formula	symmetry	case	method	remark	surface formation energy [J/m^2]
Li1 N2 U1 (001)	I4₁/amd, tetragonal	thickness t = 5.5 Å	DFT (PBEsol)	-	0.87
C1 N3 Nb3 Ti1 (112̄0)	R3m, rhombohedral	thickness t = 4.6 Å	HSE03	doubtful: it includes the strain energy of another functional's geometry	2.80
K2 P1 Rb1 (110)	Fm3̄m, cubic	thickness t = 14.0 Å	HISS	doubtful: it includes the strain energy of another functional's geometry	0.31
Au6Ag5Sn	C2/m	(010) surface, 13.1 Å film	HSE12s	doubtful: it includes the strain energy of another functional's geometry	0.89
BaCaCdAs2	Cmc21	(100) surface, 8.8 Å film	HISS	doubtful: it includes the strain energy of another functional's geometry	0.85
LiBi3O4At2	Amm2	(110) surface, 5.9 Å film	DFT (PBEsol)	doubtful: the cell isn't fully relaxed	0.53
B1 Ru1 (101̄0)	P6₃/mmc, hexagonal	thickness t = 4.9 Å	DFT (PBEsol)	-	2.54
Rb3RhH6	Fm-3m	(110) surface, 6.1 Å film	DFT (PBEsol)	-	0.29
PdNiCu	I4mm	(110) surface, 7.5 Å film	HSE06 hybrid DFT	doubtful: it includes the strain energy of another functional's geometry	1.06
B2 VRu (110)	-	thickness t = 12.6 Å	PET-OMat-S (machine-learned potential)	-	2.18
B2 LaAg (110)	-	thickness t = 8.0 Å	r²SCAN+SOC	-	0.83
Cd3 Hg2 S2 Te3 (112̄0)	R3m, rhombohedral	thickness t = 8.8 Å	PET-OMat-S (machine-learned potential)	-	0.11
La3Cu	P4/mmm	(110) surface, 10.3 Å film	r2SCAN meta-GGA	-	0.72
Ta5 W3 (110)	P4/mmm, tetragonal	thickness t = 9.1 Å	optB88-vdW	doubtful: it includes the strain energy of another functional's geometry	2.94
Ba1 Pd1 Sr3 (110)	Cmc2₁, orthorhombic	thickness t = 22.2 Å	PET-MAD-S 1.6 (machine-learned potential)	-	0.50
YScNi2Zn	Imm2	(100) surface, 10.3 Å film	MACE-MPA-0 (machine-learned potential)	-	1.36